According to DFT (r2SCAN), an O vacancy with added 2 F near the interface of amorphous HfO2 on amorphous In2O3 (1.3 Å into the amorphous In2O3 from interface 1) (remark: one site in one model; shallow levels aren't counted) has a Fermi-level-independent charge state in the band gap of amorphous In2O3 of 0.00 e.